Calculated properties

In2PdSr2, (001) slab, about 11 Å thick (on the ordered crystal's own axes), with Al for the outermost In by HSE => WF 2.92 eV
BiAuPtBaSb (P21/m, no. 11), (0 1 0) surface, 9.6 Å film by LDA (remark: doubtful: it includes the strain energy of another functional's geometry) => surface formation energy 0.83 J/m²
NiRb4O4 (C2/m, no. 12) by GGA-PBEsol (remark: without LO-TO splitting) => highest-frequency Γ mode without LO–TO splitting 598 cm-1
WZn2CuO6 (P1, no. 1), neutral V_{O} (site 1 of 6), 30-atom cell, from the pure elements by r²SCAN => formation enthalpy 3.89 eV